Calculated properties

Q: What does PBEsol give for Nb randomly substituted for Mo in molybdenum in Im-3m (12.0 defects per 100 lattice sites)?
A: The typical Nb–Nb nearest-neighbor distance is 2.95 Å, the typical separation of Nb from its nearest Mo neighbour is 2.71 Å and the typical Mo–Mo nearest-neighbor distance is 2.69 Å.